First-principles data

r2SCAN run on Ca3Pb in Pm-3m finished: field gradient Vzz (Ca) = -0.71 ×10²¹ V/m², field gradient's asymmetry (Ca) = 0.00, quadrupole coupling size (Ca) = 0.696 MHz, highest NQR line (Ca) = 0.149 MHz, field gradient Vzz (Pb) = 0.00 ×10²¹ V/m²
r²SCAN+rVV10 run on BaSrZnGa in R3m finished: field gradient Vzz (Ba) = -4.34 ×10²¹ V/m², field gradient's asymmetry (Ba) = 0.00, quadrupole coupling size (Ba) = 24.8 MHz, highest NQR line (Ba) = 12.4 MHz, field gradient Vzz (Sr) = 1.81 ×10²¹ V/m², field gradient's asymmetry (Sr) = 0.00
r²SCAN+U+rVV10 run on Mn3FeO8 in R-3m finished: field gradient Vzz (Mn) = 2.21 ×10²¹ V/m², field gradient's asymmetry (Mn) = 0.31, quadrupole coupling size (Mn) = 17.6 MHz, highest NQR line (Mn) = 5.18 MHz, field gradient Vzz (Fe) = 19.3 ×10²¹ V/m², field gradient's asymmetry (Fe) = 0.11
r2SCAN run on BaCa2MoO6 in R-3 finished: field gradient Vzz (Ba) = -19.4 ×10²¹ V/m², field gradient's asymmetry (Ba) = 0.00, quadrupole coupling size (Ba) = 111 MHz, highest NQR line (Ba) = 55.4 MHz, field gradient Vzz (Ca) = 3.79 ×10²¹ V/m², field gradient's asymmetry (Ca) = 0.00
r2SCAN run on RbCaPbF7 in Cmcm finished: field gradient Vzz (Rb) = -4.07 ×10²¹ V/m², field gradient's asymmetry (Rb) = 0.62, quadrupole coupling size (Rb) = 13.1 MHz, highest NQR line (Rb) = 6.98 MHz, field gradient Vzz (Ca) = 1.61 ×10²¹ V/m², field gradient's asymmetry (Ca) = 0.86
r2SCAN run on ZnScInF6 in P312 finished: field gradient Vzz (F) = -3.76 ×10²¹ V/m², field gradient's asymmetry (F) = 0.99
r2SCAN run on La2Pt2Zn3 in C2/m finished: field gradient Vzz (La) = -10.7 ×10²¹ V/m², field gradient's asymmetry (La) = 0.68, quadrupole coupling size (La) = 53.3 MHz, highest NQR line (La) = 10.9 MHz
r2SCAN run on ZrNi5Sb in P4/mmm finished: field gradient Vzz (Zr) = 1.37 ×10²¹ V/m², field gradient's asymmetry (Zr) = 0.00, quadrupole coupling size (Zr) = 5.82 MHz, highest NQR line (Zr) = 1.75 MHz, field gradient Vzz (Sb) = 1.07 ×10²¹ V/m², field gradient's asymmetry (Sb) = 0.00
r2SCAN run on PtVO4 in I41md finished: field gradient Vzz (V) = 7.42 ×10²¹ V/m², field gradient's asymmetry (V) = 0.62, quadrupole coupling size (V) = 9.33 MHz, highest NQR line (V) = 1.92 MHz
r2SCAN run on EuGdH4 in P4/mmm finished: field gradient Vzz (Eu) = -3.70 ×10²¹ V/m², field gradient's asymmetry (Eu) = 0.00, quadrupole coupling size (Eu) = 80.9 MHz, highest NQR line (Eu) = 24.3 MHz, field gradient Vzz (Gd) = 2.63 ×10²¹ V/m², field gradient's asymmetry (Gd) = 0.00
r2SCAN run on Sr2CuSi3 in Fmmm finished: field gradient Vzz (Cu) = 6.16 ×10²¹ V/m², field gradient's asymmetry (Cu) = 0.02, quadrupole coupling size (Cu) = 32.8 MHz, highest NQR line (Cu) = 16.4 MHz
r2SCAN run on Ti4WZn3 in P4/mmm finished: field gradient Vzz (W) = 25.3 ×10²¹ V/m², field gradient's asymmetry (W) = 0.09
r2SCAN run on Zr7Co2Se2 in Imm2 finished: field gradient Vzz (Co) = 5.81 ×10²¹ V/m², field gradient's asymmetry (Co) = 0.45, quadrupole coupling size (Co) = 59.0 MHz, highest NQR line (Co) = 12.4 MHz
r2SCAN run on YIn in Pnma finished: field gradient Vzz (Y) = 2.46 ×10²¹ V/m², field gradient's asymmetry (Y) = 0.27, field gradient Vzz (In) = 8.85 ×10²¹ V/m², field gradient's asymmetry (In) = 0.52, quadrupole coupling size (In) = 165 MHz, highest NQR line (In) = 26.9 MHz
r²SCAN+rVV10 run on Ag2ScTe3 in C2/m finished: field gradient Vzz (Sc) = -1.37 ×10²¹ V/m², field gradient's asymmetry (Sc) = 0.51, quadrupole coupling size (Sc) = 7.28 MHz, highest NQR line (Sc) = 1.52 MHz
r²SCAN+U run on SrFeTi(PO4)3 in R3c finished: field gradient Vzz (Sr) = -14.1 ×10²¹ V/m², field gradient's asymmetry (Sr) = 0.00, quadrupole coupling size (Sr) = 104 MHz, highest NQR line (Sr) = 17.3 MHz, field gradient Vzz (Fe) = 0.70 ×10²¹ V/m², field gradient's asymmetry (Fe) = 0.00
r2SCAN run on Cs4SrMg3F12 in R-3m finished: field gradient Vzz (Sr) = 1.30 ×10²¹ V/m², field gradient's asymmetry (Sr) = 0.00, quadrupole coupling size (Sr) = 9.61 MHz, highest NQR line (Sr) = 1.60 MHz
r²SCAN+rVV10 run on SrBi2O(BO3)2 in P63/m finished: field gradient Vzz (Sr) = -6.05 ×10²¹ V/m², field gradient's asymmetry (Sr) = 0.48, quadrupole coupling size (Sr) = 44.6 MHz, highest NQR line (Sr) = 7.29 MHz, field gradient Vzz (Bi) = -37.5 ×10²¹ V/m², field gradient's asymmetry (Bi) = 0.73
r²SCAN+rVV10 run on Y3BiTe2 in Immm finished: field gradient Vzz (Bi) = -2.51 ×10²¹ V/m², field gradient's asymmetry (Bi) = 0.75, quadrupole coupling size (Bi) = 25.6 MHz, highest NQR line (Bi) = 4.07 MHz, field gradient Vzz (Te) = 0.99 ×10²¹ V/m², field gradient's asymmetry (Te) = 0.65
r2SCAN run on NbV2W in P4/mmm finished: field gradient Vzz (Nb) = -3.37 ×10²¹ V/m², field gradient's asymmetry (Nb) = 0.00, quadrupole coupling size (Nb) = 26.1 MHz, highest NQR line (Nb) = 4.35 MHz, field gradient Vzz (V) = 0.58 ×10²¹ V/m², field gradient's asymmetry (V) = 0.00
r²SCAN+rVV10 run on Tl2SrGeI6 in R3 finished: field gradient Vzz (Sr) = 1.07 ×10²¹ V/m², field gradient's asymmetry (Sr) = 0.00, quadrupole coupling size (Sr) = 7.93 MHz, highest NQR line (Sr) = 1.32 MHz, field gradient Vzz (Ge) = 0.063 ×10²¹ V/m², field gradient's asymmetry (Ge) = 0.00
r²SCAN+U+rVV10 run on MnC4H4O4·4H2O in P-1 finished: field gradient Vzz (Mn) = -2.70 ×10²¹ V/m², field gradient's asymmetry (Mn) = 0.79, quadrupole coupling size (Mn) = 21.6 MHz, highest NQR line (Mn) = 5.91 MHz
r²SCAN+rVV10 run on C12H12Cl4N10Zn in P-1 finished: field gradient Vzz (Zn) = -2.25 ×10²¹ V/m², field gradient's asymmetry (Zn) = 0.71, quadrupole coupling size (Zn) = 6.64 MHz, highest NQR line (Zn) = 1.84 MHz
r2SCAN run on BaNi3As3 in Pm-3n finished: field gradient Vzz (Ba) = 0.00 ×10²¹ V/m², field gradient Vzz (Ni) = 2.04 ×10²¹ V/m², field gradient's asymmetry (Ni) = 0.00, quadrupole coupling size (Ni) = 8.00 MHz, highest NQR line (Ni) = 4.00 MHz, field gradient Vzz (As) = 3.63 ×10²¹ V/m²
r2SCAN run on Sm2Mo2C3 in C2/m finished: field gradient Vzz (Mo) = -5.18 ×10²¹ V/m², field gradient's asymmetry (Mo) = 0.08, quadrupole coupling size (Mo) = 2.76 MHz, highest NQR line (Mo) = 0.826 MHz
r2SCAN run on Rh5SnGe in P4/mmm finished: field gradient Vzz (Sn) = -2.45 ×10²¹ V/m², field gradient's asymmetry (Sn) = 0.00, field gradient Vzz (Ge) = 3.38 ×10²¹ V/m², field gradient's asymmetry (Ge) = 0.00, quadrupole coupling size (Ge) = 16.0 MHz, highest NQR line (Ge) = 2.67 MHz
r2SCAN run on Zn2SnGeN4 in Pmn21 finished: field gradient Vzz (Zn) = -1.73 ×10²¹ V/m², field gradient's asymmetry (Zn) = 0.66, quadrupole coupling size (Zn) = 5.10 MHz, highest NQR line (Zn) = 1.43 MHz, field gradient Vzz (Sn) = 4.17 ×10²¹ V/m², field gradient's asymmetry (Sn) = 0.46
r²SCAN+rVV10 run on Tl2AgUS4 in P2/m finished: field gradient Vzz (Ag) = -1.67 ×10²¹ V/m², field gradient's asymmetry (Ag) = 0.66
r2SCAN run on CaMgRhGe2 in I-4m2 finished: field gradient Vzz (Ca) = -0.01 ×10²¹ V/m², field gradient Vzz (Mg) = 0.42 ×10²¹ V/m², field gradient's asymmetry (Mg) = 0.00, quadrupole coupling size (Mg) = 2.02 MHz, highest NQR line (Mg) = 0.606 MHz, field gradient Vzz (Rh) = 0.45 ×10²¹ V/m²
r2SCAN run on Sr2AgZn2 in C2/m finished: field gradient Vzz (Ag) = 8.20 ×10²¹ V/m², field gradient's asymmetry (Ag) = 0.04
r2SCAN run on VW in Imma finished: field gradient Vzz (V) = -1.00 ×10²¹ V/m², field gradient's asymmetry (V) = 0.50, quadrupole coupling size (V) = 1.26 MHz, highest NQR line (V) = 0.263 MHz, field gradient Vzz (W) = 5.04 ×10²¹ V/m², field gradient's asymmetry (W) = 0.73
r²SCAN+rVV10 run on FeNbMo2Se8 in Pmm2 finished: field gradient Vzz (Fe) = -2.02 ×10²¹ V/m², field gradient's asymmetry (Fe) = 0.67, field gradient Vzz (Nb) = -9.29 ×10²¹ V/m², field gradient's asymmetry (Nb) = 0.41, quadrupole coupling size (Nb) = 71.9 MHz, highest NQR line (Nb) = 11.8 MHz